DFT results

Within GGA-PBEsol, the band of the antisymmetric Si-O stretch of O bonded to two Si (one mode per cell) at the reacting site before the step O-SiMe3* + SiH2(NEt2)2 → O-SiH2(NEt2)* + SiMe3(NEt2) (earlier: SiMe3(NMe2) binds at O-H and loses NMe2 as HNMe2) on (101)-oriented alpha-cristobalite SiO2 with 4.9 Q3 Si-OH surface sites per nm² (1.6 nm² cell) (remark: such values missed their lab check in r2SCAN+rVV10) is found to have a harmonic frequency ω of 1055 cm⁻¹.